Calculated properties

- baddeleyite (ZrO2), hafnium-carbon pair (Hf_Zr–C_O), charge +1, spin 1/2, on the O site with 3 Zr at a mean 2.09 Å, about C1 symmetry, nucleus: C with 1 O at 1.44 Å, 1 Zr at 2.15 Å and 1 Hf at 2.22 Å, part of the defect and with the most spin: DFT-HSE06 carbon-13 contact hyperfine coupling 83.1 MHz, ¹³C anisotropic hyperfine parameter b (A∥ = a + 2b) 62.5 MHz, atomic spin population (Voronoi partitioning) 0.707 electrons, s-orbital spin population in the atom's PAW sphere 0.023 electrons, site-projected net spin of p character (PAW sphere) 0.339 electrons
- low-k organosilicate glass (SiCOH) with a 1:1 CH3:Si ratio (Si22C22O33H66 supercell), reaction Si-O + H2S → Si-SH + H-O of one molecule with one Si-O bond, at one 1.65 Å bond in a bridge with Si–O–Si angle 128°, chosen for an energetically low product, nearest neighbours 3 O and 1 C for the attacked Si and 2 Si for the leaving O: r2SCAN+rVV10 (remark: barely checked against measurements; the glass is a bond-switching model; probably about 0.2 eV too low, to judge by coupled cluster on molecules) E(TS) − E(free molecule) − E(empty glass) 1.69 eV, transition-state energy above the molecule's lowest state beside the bond 1.93 eV
- amorphous Ga2O3, Ga atom (bonded to 4 O; 3.97 Å from the defect) at an O vacancy holding one H (charge +1; as H on metal; the missing O was bonded to 3 Ga; nearest metals Ga at 1.8 Å, Ga at 2.2 Å, Ga at 2.3 Å, Ga at 3.1 Å and Ga at 3.6 Å): DFT-r2SCAN (remark: not checked against measurements; a learned potential made the glass; without the cell's charged background, about 0.2 eV higher per unit of positive charge; with the core hole its sign may differ) initial-state gallium 1s core-electron binding energy minus its mean value in the film without defects 0.41 eV, initial-state ΔBE(Ga 1s) vs. the same atom without the defect 0.31 eV
- Al3Ir (P63/mmc, #194), freestanding 1.94-nm-thick (10-10)-oriented thin film, 16 atomic layers thick, Al-terminated top and bottom, current in the [1-210] direction at 300 K: DFT-r2SCAN (remark: not checked against measurements; partly reconstructed from the ideal cut) Sharvin conductance per width GSh/W at a Fermi-level offset of -0.2 eV 11.1 G₀/nm, Sharvin conductance per width GSh/W at a Fermi-level offset of -0.1 eV 9.98 G₀/nm, Sharvin conductance per width GSh/W at a Fermi-level offset of +0.1 eV 8.83 G₀/nm, Sharvin conductance per width GSh/W at a Fermi-level offset of +0.2 eV 7.91 G₀/nm
- diamond-cubic Ge (Fd-3m), Te on Ge's site, neutral, 1e20 defects/cm³: r2SCAN + T-matrix and Boltzmann transport (remark: this method missed its lab check; sensitive to a small gap between the defect's levels) relative lowering of the 300 K lattice thermal conductivity 38 %, 1/κ_defective − 1/κ_pristine at room temperature 10 m K/kW
- reaction [Ru(C3H3O4)(H2O)4]⁺(aq) ⇌ [Ru(C3H2O4)(H2O)4](aq) + H⁺(aq), ligand, in any protonation state: malonate: r2SCAN-D4/SMD//B3LYP-D4 with no outer waters and a literature proton hydration energy (remark: the same calculation in ωB97M-V/SMD missed its lab check; the method's mean absolute error on like measurements is 4.0 log units) dissociation constant (pKa, 25 °C) 1.5
- Se on Si's site near the interface of pseudomorphic Si0.75Ge0.25 on Si(001), 2.0 Å from interface 1 into the Si, bonded to 4 Si atoms: DFT-r2SCAN (remark: one site in one model; the same calculation in HSE06 missed its lab check) ε(+2/+1) − E_VBM, Si0.75Ge0.25 0.00 eV, ε(+1/0) − E_VBM, Si0.75Ge0.25 0.35 eV
- MgZn7Se8 (F-43m, #216), ruthenium dopant on a zinc site (Ru_Zn), ordered-alloy cell, site 4b, Se coordination number 4, mean interatomic distance to these Se atoms 2.47 Å: DFT-r2SCAN (remark: this charge state isn't settled) shortest Ru–Se bond length, q = 0 2.54 Å, distance of the Ru atom from the lattice site, charge 0 0.02 Å
- N substituting for Si, plus added H, near the SiO2/Si(001) interface in structural model 3, a-SiO2 side of interface 1, d = 0.8 Å: DFT-HSE06 (remark: one site in one model; includes a wider rearrangement of the stack; its rebonding leaves an atom further out short of a bond; not checked against measurements) passivation reaction energy referenced to molecular H2 (EF at Si mid-gap, negative = exothermic) -0.91 eV
- the reaction Al(N(CH3)2)* + H* → Al* + HN(CH3)2* on Al-terminated Ni2Al3(10-11): harmonic transition-state theory on r2SCAN+rVV10//rev-vdW-DF2 (remark: the same calculation in rev-vdW-DF2 missed its lab check on barriers; the saddle is only one stage's, and another may be higher; DFT didn't follow the whole path) log10(kf/s⁻¹) at 200 °C, per site at unit coverages -3.8, log10(kf/s⁻¹) at 300 °C, per site at unit coverages -0.7, log10(kf/s⁻¹) at 400 °C, per site at unit coverages 1.5, log10 of the site-normalized backward rate constant in s⁻¹ at unit coverages, 300 °C 2.0
- indium gallium oxide (amorphous, 1 In per 2 Ga), In atom (neighbours O at 2.10, 2.14, 2.16, 2.43 and 2.44 Å; nearest metal Ga at 2.90 Å; 3.36 Å from the defect) with the most spin in its sphere at an O vacancy holding one H (charge 0; as H on metal; the missing O was bonded to 1 In and 2 Ga; nearest metals Ga at 1.7 Å, Ga at 1.9 Å, Ga at 3.0 Å, Ga at 3.2 Å and In at 3.3 Å): LAK on r2SCAN geometries (remark: a learned potential made the glass; it may ionize in a larger cell; this form is never the stable one in HSE06) s-orbital spin population in the atom's PAW sphere 0.090 electrons, spin-up minus spin-down p occupancy of the atom's PAW sphere 0.049 electrons, d contribution to the atomic spin moment inside the PAW sphere 0.009 electrons
- migration of Hf atoms through the bulk rhodium lattice: DFT-PBEsol (remark: the same calculation in r2SCAN missed its lab check) activation energy for diffusion (including any defect formation energy) 3.87 eV
- monoclinic HfO2, copper-scandium pair (Cu_i–Sc_Hf), charge -1, spin 1/2, about C1 symmetry, nucleus: Hf with 7 O at 2.03 to 2.28 Å, 4.35 Å from the atom with the most spin: DFT-HSE06 (remark: hardly checked against measurements for such a metal; this charge is never the stable one; the orbital term is left out, and may be large; the isotropic part lacks core polarization) ¹⁷⁷Hf A-tensor eigenvalue of smallest magnitude 40.3 MHz, intermediate-magnitude principal value of the ¹⁷⁷Hf hyperfine tensor 41.1 MHz, largest-magnitude principal value of the ¹⁷⁷Hf hyperfine tensor 44.3 MHz
- Al(CH3)2Cl(ads) on RuAl(100) (Al-term., 6.5 CH3/nm² preadsorbed), supercell area of 1.07 nm²: RPBE//rev-vdW-DF2 (remark: the same calculation in rev-vdW-DF2 missed its lab check on clean surfaces; an adsorbed state may be short-lived) adsorption energy ΔE_ads (exothermic negative) 0.14 eV
- SiMe2(NMe2)2 adsorbed on 4H-SiC(0001), with one H on each top Si atom, coverage 1.02 per nm², intact: RPBE-D3//r2SCAN+rVV10 (remark: not checked against measurements) adsorbate binding energy Eb (more negative = stronger binding) -0.45 eV
- ferroelectric orthorhombic (Pca2_1) Hf0.5Zr0.5O2(111) sandwiched between short-circuited Ir(111) electrodes, 6 cation planes thick, ordered alloy, fcc Ir strained to fit the film, abrupt single-domain model, polarization counted from cubic fluorite, with 1/2 N added for each outermost cation at its top interface, at the top electrode: PBEsol with a finer k-mesh on r2SCAN+rVV10 geometries (remark: the same calculation in r2SCAN+rVV10 missed its lab check; includes any change in the interface's bonding) electron barrier with polarization pointing away from the electrode minus that with it pointing toward the electrode 0.47 eV
- H2 on the bare (0001) facet of hexagonal La2O3, 0.83 intact molecules per nm²: rev-vdW-DF2//r2SCAN+rVV10 adsorbate binding energy Eb (more negative = stronger binding) -0.08 eV
- Ge on Si's site near the interface of HfO2/SiO2 on Si(001), 2.5 Å into the amorphous SiO2 from interface 2, the first interface of SiO2 with HfO2, at a site bonded to 4 O, Fermi level at the VBM of Si, against Ge and Si: DFT-HSE06 (remark: one site in one model; not checked against measurements) E_form(q = 0) 3.78 eV
- diamond (C), nitrogen-beryllium pair (N_C–Be_C), charge +1, spin 1, about C3v symmetry, nucleus: N with 3 C at 1.51 Å and 1 Be at 1.59 Å, part of the defect, 2.75 Å from the atom with the most spin: DFT-HSE06 ¹⁴N principal hyperfine coupling constant (smallest in magnitude) -1.31 MHz, intermediate-magnitude principal value of the ¹⁴N hyperfine tensor -1.31 MHz, largest-magnitude principal value of the ¹⁴N hyperfine tensor -1.61 MHz, core-polarization contribution to the ¹⁴N isotropic hyperfine coupling constant -0.19 MHz
- an adlayer of atomic O on Al-terminated D023-ZrAl3(110), 1.47 nm² cell: RPBE//rev-vdW-DF2 (remark: not checked against measurements; the surface itself rearranges; at best metastable in rev-vdW-DF2; lies above a mixture of thinner and denser layers in rev-vdW-DF2) E_f per adsorbate at 10.2 nm⁻² (average, referenced to O2(g)) -3.85 eV, E_f per adsorbate at 14.3 nm⁻² (average, referenced to O2(g)) -3.88 eV
- Li-Al co-doped wurtzite ZnO with 8.33% Li and 8.33% Al on the cation sites, stress-free, single Zn40Li4Al4O48 special quasirandom structure, collective polarization reversal through the hexagonal-BN-like intermediate: DFT-r2SCAN (remark: the same calculation in r2SCAN+rVV10 missed its lab check; real films switch at far lower fields) intrinsic switching field from the maximum slope of the energy path, forward 16.1 MV/cm, theoretical intrinsic coercivity from the steepest slope of the polarization-reversal path, backward 15.3 MV/cm
- 1.3×10²¹ cm⁻³ Tl-doped SiC (polytype 4H, P63mc, C-site dopant fraction 2.78%), periodic supercell, dopant charge state q = 0, h site next to 4 Si, undoped r2SCAN cell parameters, site point group 3m, SOC not included: HSE06 on r2SCAN geometries (remark: not checked against measurements; another form is close in energy, and other methods may prefer it; one dopant per cell can't show mixed charge states) number of free charge carriers in the host bands per impurity atom 0.00
- the reaction MoOCl4* → MoOCl3* + Cl* on Si-terminated tetragonal MoSi2(112) precovered with 5.6 I per nm², 1.24 nm² cell: harmonic transition-state theory on RPBE//rev-vdW-DF2 (remark: the surface itself rearranges; the layer rearranges into a higher form than its reference, and a lower one may exist; the search may have missed a lower arrangement of the layer; any barrier to entering the layer is left out; may be too fast, as any rise to the separated fragments isn't counted) common logarithm of the reaction probability per surface collision from the gas phase at 300 °C, layer blocking not included -12.2
- gaseous SeH(NiPr2), name: (diisopropylamido)hydridoselenium: ωB97M-V//ωB97X-D3(BJ) N 2p contribution to the orbital from which the electron is removed in vertical ionisation 69 %, C 2p contribution to the orbital from which the electron is removed in vertical ionisation 16 %, H 1s contribution to the orbital from which the electron is removed in vertical ionisation 8 %, √⟨r²⟩ of the orbital emptied upon vertical ionization 1.6 Å
- GaAs (F-43m, #216), P dopant on the As sublattice at the Ga-core Lomer dislocation (pure edge), Burgers vector 1/2⟨110⟩, line along ⟨110⟩, glide plane (001), core structure: 5/7 ring, one defect per 16.0 Å of line: DFT-r2SCAN (remark: the crystal between the cell's cores is strongly sheared) nearest-neighbor distance of P in bulk, q = 0 2.39 Å, Lowdin charge of P, bulk defect in charge state 0 -0.07 e, ΔV_rel (bulk, q = 0) -5.4 Å3
- hafnon (HfSiO4), iron dopant on a hafnium site (Fe_Hf), charge -2, spin 2, about D2d symmetry, nucleus: O with 1 Si at 1.60 Å and 1 Hf at 2.03 Å, 2.39 Å from the atom with the most spin, mean of 4 alike: r2SCAN on HSE06 geometries ¹⁷O NQCC -3.14 MHz, atomic spin population (Voronoi partitioning) 0.031 electrons
- complexation reaction [Hf(C5H7O2)(OH)3(H2O)] + C5H8O2 ⇌ [Hf(C5H7O2)2(OH)2(H2O)] + H2O in aqueous medium, ligand, in any protonation state: acetylacetonate: PBE0-D3(BJ)/SMD//B3LYP-D4 with 12 explicit outer waters (remark: not checked against measurements, and ωB97M-V/SMD's mean absolute error on binding constants is 2.5 log units) log K at 25 °C 5.4
- gas-phase reaction Si(CH3)3(OCH3) + CH3OH → Si(CH3)2(OCH3)2 + CH4: transition-state theory with Eckart tunneling on ωB97M-V//ωB97X-D3(BJ) (remark: this method missed its lab check on rates) log10(k∞/cm³ molecule⁻¹ s⁻¹) at 100 °C -37.7, log10(k∞/cm³ molecule⁻¹ s⁻¹) at 200 °C -33.0, log10(k∞/cm³ molecule⁻¹ s⁻¹) at 300 °C -29.8, log10(k∞/cm³ molecule⁻¹ s⁻¹) at 400 °C -27.6
- tetragonal SrTiO3 (I4/mcm, #140), mercury dopant on a titanium site (Hg_Ti), spin magnetic moments of 0 and 1 μB in charge states +2 and +1, respectively: HISS (remark: one charge is never the lowest (negative U); depends on the cell's size; may include a distortion of the host itself; such values missed their lab check) vertical emission energy for radiative electron capture at charge state +2 1.14 eV, vertical photoionization energy for electron emission from charge state +1 3.82 eV, vertical emission energy for radiative hole capture at charge state +1 0.24 eV, vertical photoionization energy for hole emission from charge state +2 2.91 eV
- rhombohedral Bi2Te3 (R-3m, #166), tungsten in an interstitial position (W_i): r2SCAN+rVV10 with HSE06 band edges (remark: a lower state may be missing; this method missed its lab check on levels) zero-phonon line for hole capture in charge state 0 0.65 eV, relaxation energy E_rel (hole capture, initial charge 0) 0.51 eV
- Al(C2H5)3 + SiCl(CH3)3 → Al(C2H5)2Cl + Si(CH2CH3)(CH3)3 (gas-phase ligand exchange): PW6B95-D3(BJ)//ωB97X-D3(BJ) (remark: not checked against measurements) 298 K activation enthalpy for the singlet channel measured from the separated-reactant asymptote 68.9 kJ/mol
- TaH2Br3 + AlH3 → TaH3Br2 + AlH2Br (gas-phase ligand exchange): ωB97M-V//ωB97X-D3(BJ) (remark: not checked against measurements) TS enthalpy at 298 K relative to separated reactants (singlet pathway, step 1 of 2) -109.3 kJ/mol